First-principles data

r²SCAN+rVV10 gives the 197Au Mössbauer spectrum of SrAuScTe3 [P21/m, No. 11] a ΔE_Q(Au) of 0.89 mm/s, an EFG tensor eigenvalue V_zz for Au of 7.71 ×10²¹ V/m² and an electric field gradient asymmetry η at the gold nucleus of 0.73. r2SCAN meta-GGA predicts that the 193Ir Mössbauer spectrum of ZrMnCo2Ir2Al2 [P-4m2] has a ΔE_Q(Ir) of -1.04 mm/s, an EFG tensor eigenvalue V_zz for Ir of -6.39 ×10²¹ V/m² and an electric field gradient asymmetry η at the iridium nucleus of 0.59. r²SCAN+rVV10 gives the 197Au Mössbauer spectrum of Ag5AuTe6 [P-1, No. 2] a ΔE_Q(Au) of 2.60 mm/s, an EFG tensor eigenvalue V_zz for Au of 23.7 ×10²¹ V/m² and an electric field gradient asymmetry η at the gold nucleus of 0.47. r2SCAN meta-GGA predicts that the 193Ir Mössbauer spectrum of La4IrSn [C2/c] has a ΔE_Q(Ir) of 4.53 mm/s, an EFG tensor eigenvalue V_zz for Ir of 27.3 ×10²¹ V/m² and an electric field gradient asymmetry η at the iridium nucleus of 0.69. r2SCAN meta-GGA gives the 193Ir Mössbauer spectrum of Ba8Sr6Ir [R-3] a ΔE_Q(Ir) of -0.76 mm/s, an EFG tensor eigenvalue V_zz for Ir of -4.92 ×10²¹ V/m² and an electric field gradient asymmetry η at the iridium nucleus of 0.00. r2SCAN meta-GGA gives the 197Au Mössbauer spectrum of Ta3Nb2Au [P4/mmm, No. 123] a ΔE_Q(Au) of -1.82 mm/s, an EFG tensor eigenvalue V_zz for Au of -17.2 ×10²¹ V/m² and an electric field gradient asymmetry η at the gold nucleus of 0.00. r2SCAN meta-GGA gives the 197Au Mössbauer spectrum of AuZr6N4 [Cmcm] a ΔE_Q(Au) of 2.77 mm/s, an EFG tensor eigenvalue V_zz for Au of 26.0 ×10²¹ V/m² and an electric field gradient asymmetry η at the gold nucleus of 0.17. r²SCAN+rVV10 predicts that the 197Au Mössbauer spectrum of La2AuAs [Cmcm, No. 63] has a ΔE_Q(Au) of -3.36 mm/s, an EFG tensor eigenvalue V_zz for Au of -29.4 ×10²¹ V/m² and an electric field gradient asymmetry η at the gold nucleus of 0.70.